Simulation summary

Formula & Symmetry & System & Method & Result \\
\hline
tetragonal LaSi$_{2}$ (lanthanum disilicide) & I4$_{1}$/amd & on the lattice of YSi2 & PBEsol+U & density of electronic states g(E) within roughly 0.2 eV on either side of the Fermi level 0.423 states/eV per atom \\
3R-NbS2 & R3m & +1% biaxial strain in the (0001) plane & r²SCAN+D3(BJ) & out-of-plane strain ε$_{⊥}$ for the (0001) orientation -0.306 % \\